{"formula": "Li2Ti2Pt2AlGa", "sg": "#99", "xc": "r²SCAN", "mass density [g/cm³]": 8.228, "mean nearest-neighbour distance [angstrom]": 2.625, "average distance d_avg from Ga to the 10 nearest atoms [angstrom]": 2.737, "average distance d_avg from Al to the 10 nearest atoms [angstrom]": 2.732}
{"formula": "La10ZnAgPb6", "sg": "#162", "xc": "SevenNet-0 (machine-learned potential)", "remark": "doubtful: the cell and its end members may not have kept one structure", "ΔH_mix relative to La5ZnPb3 (P63/mcm) and La5AgPb3 (P63/mcm) [meV/atom]": 0.927}
{"formula": "BaOsF6(11-20) slab", "sg": "#166", "case": "7.5 Å thick film", "xc": "GGA-PBEsol", "γ_surf [J/m²]": 0.20}
{"formula": "antiperovskite Sr3SnO", "sg": "#221", "case": "point defect Ge_Sn, 1 in every 7 substituted", "xc": "HSE", "calculated ε(lowest unoccupied) − ε(highest occupied) [eV]": 0.190}